Calculated properties

orthorhombic Zr2TeSe (space group Pmc21, #26)
functional: mBEEF
density of electronic states g(E) within roughly 0.4 eV on either side of the Fermi level: 0.403 states/eV per atom

monoclinic Ni5Pt7 (space group P2/m, #10)
functional: optPBE-vdW
density of electronic states g(E) within roughly 0.4 eV on either side of the Fermi level: 1.534 states/eV per atom
near-E_F spin polarization: -32.91 %
largest on-site spin moment: 0.676 μB

orthorhombic AlGa3Sb4 (space group C2221, #20), V_Ga^0 (site 2 of 2), 32 atoms per supercell, pure elements as reference
functional: PBEsol
remark: doubtful
E_f: 2.23 eV

tetragonal potassium manganese trichloride (KMnCl3) (space group I4/mcm, #140), V_K^0, 30 atoms per supercell, pure elements as reference
functional: LDA
remark: doubtful: it includes the strain energy of another functional's geometry
E_f: 4.65 eV

orthorhombic PdNbSi (space group Pnma, #62)
functional: r2SCAN+D3(BJ)-ATM
average volume per atom: 14.9 Å³/atom

orthorhombic Ga3Pt4Ba2Sb (space group C222, #21), Pd_Pt (site 1 of 3), on 1 of 12 sublattice sites
functional: PET-OMAD-S (machine-learned potential)
substitutional energy: 0.06 eV

Pd8AuIn2 (space group Immm), (001) surface, 12.0 Å film
functional: r2SCAN+SOC
workfunction: 4.75 eV

orthorhombic Sc2BaO4 (space group Cmcm, #63)
functional: ωB97X
theoretical widest band gap in the vicinity of the Fermi level: 9.311 eV
theoretical ε(lowest unoccupied) − ε(highest occupied): 9.311 eV

Mg8RuRh3Ir2Au2 (space group Pm)
functional: PET-OMAD-S (machine-learned potential)
average volume per atom: 15.0 Å³/atom

orthorhombic ZrCa2O4(010) (space group Pbam, #55), slab thickness = 4.9 Å
functional: HSE06+BSE
E_B of the lowest-lying direct exciton: 1.586 eV
optical gap (lowest bright exciton): 3.197 eV

ZrNb2Mo (space group P4/mmm)
functional: PBEsol
incompressibility: 162 GPa

PtPb2 (space group I4/mcm), (100) surface, 7.0 Å film
functional: PBEsol
surface formation energy: 0.46 J/m^2

trigonal Sn6MgBa2(11-20) (space group P-3m1, #164), slab thickness = 6.9 Å
functional: r2SCAN+D3(BJ)-ATM
workfunction: 3.87 eV

tetragonal Al5CuCo2Ru2(110) (space group P4/mmm, #123), slab thickness = 6.3 Å
functional: PBEsol
density of electronic states g(E) within roughly 0.2 eV on either side of the Fermi level: 0.754 states/eV per atom

hexagonal BaGeAs(11-20) (space group P-6m2, #187), slab thickness = 4.6 Å
functional: PBEsol
density of electronic states g(E) within roughly 0.2 eV on either side of the Fermi level: 0.458 states/eV per atom

tetragonal ScY4P5 (space group I4/m, #87), V_P^0 (next to 2 Sc and 4 Y), supercell of 30 atoms
functional: PBEsol
density of electronic states g(E) within roughly 0.4 eV on either side of the Fermi level: 0.243 states/eV per atom